Computed values

Crystal; Symmetry; Case; experimental value; Method; Remark; Result
CrB2 (chromium diboride); P6_3/mmc; -; CrB2 (P6/mmm): formation enthalpy -0.449 eV/atom (298 K); PET-OMat-S (machine-learned potential); -; E_f -0.41 eV/atom
intermetallic Pt2AuAg3; P4/mmm; under 3 GPa pressure; -; CHGNet 0.3.0 (machine-learned potential); without LO-TO splitting; ω_max(Γ) 164 cm^-1